DFT results

| Compound | Space group | Case | Functional | Result |
|---|---|---|---|---|
| ZnCu2SiTe2Se2 | C2, No. 5 | - | r2SCAN | largest principal value of the r2SCAN BTE lattice thermal conductivity tensor at 300 K 6.09 W/mK |
| MgAl2SiN4 | I-42m | - | r2SCAN | largest principal value of the r2SCAN BTE lattice thermal conductivity tensor at 300 K 125.91 W/mK |
| BeCd3S4 | Pmn21, No. 31 | temperature: 300 | r2SCAN | largest principal value of the r2SCAN BTE lattice thermal conductivity tensor at 300 K 6.22 W/mK; κ_L (avg., isotopically pure, 300 K, r2SCAN-BTE) 5.89 W/mK; relative weight of four-phonon processes in the scattering of heat-conducting phonons at 300 K (r2SCAN Boltzmann transport) 13.0 %; phonon MFP at 50% of cumulative κ_L at 300 K from the Boltzmann transport equation with r2SCAN 166.7 nm; κ_L along a at 300 K (BTE, r2SCAN) 5.96 W/mK; b-axis κ_l at T = 300 K obtained by solving the BTE with the r²SCAN functional 5.00 W/mK |
| SnGaAgS4 | I-4, No. 82 | - | r2SCAN | largest principal value of the r2SCAN BTE lattice thermal conductivity tensor at 300 K 2.62 W/mK |
| ordered Mg0.8Cd0.2Te | I-4, No. 82 | temperature: 300 | r2SCAN | largest principal value of the r2SCAN BTE lattice thermal conductivity tensor at 300 K 6.63 W/mK; κ_L (avg., isotopically pure, 300 K, r2SCAN-BTE) 6.63 W/mK; relative weight of four-phonon processes in the scattering of heat-conducting phonons at 300 K (r2SCAN Boltzmann transport) 15.5 %; phonon MFP at 50% of cumulative κ_L at 300 K from the Boltzmann transport equation with r2SCAN 211.0 nm; κ_L along a at 300 K (BTE, r2SCAN) 6.63 W/mK; b-axis κ_l at T = 300 K obtained by solving the BTE with the r²SCAN functional 6.63 W/mK |
| Al2InF9 | P-3c1, No. 165 | temperature: 300, grain: 20 | r2SCAN | largest principal value of the r2SCAN BTE lattice thermal conductivity tensor at 300 K 6.74 W/mK; κ_L (avg., isotopically pure, 300 K, r2SCAN-BTE) 4.93 W/mK; relative weight of four-phonon processes in the scattering of heat-conducting phonons at 300 K (r2SCAN Boltzmann transport) 7.9 %; phonon MFP at 50% of cumulative κ_L at 300 K from the Boltzmann transport equation with r2SCAN 30.6 nm; κ_L along a at 300 K (BTE, r2SCAN) 4.02 W/mK; b-axis κ_l at T = 300 K obtained by solving the BTE with the r²SCAN functional 4.02 W/mK |
| MgTe | F-43m | - | r²SCAN+rVV10 | largest principal value of the r2SCAN BTE lattice thermal conductivity tensor at 300 K 15.24 W/mK |
| BaTe2O6 | Cmcm, No. 63 | - | r2SCAN | largest principal value of the r2SCAN BTE lattice thermal conductivity tensor at 300 K 2.57 W/mK |